DFT results

Calculations on Sr$_3$Cr$_2$HfO$_9$ (C2) with r²SCAN+U yield a calculated minimum direct energy gap of 0.79 eV and a calculated band-gap energy (incl. SOC) of 0.78 eV.